gaseous La(OAc)3, name: tris(acetato)lanthanum by ωB97X-D3(BJ) → Hirshfeld charge on the La atom 0.96 e, Hirshfeld charge on each acetato ligand -0.32 e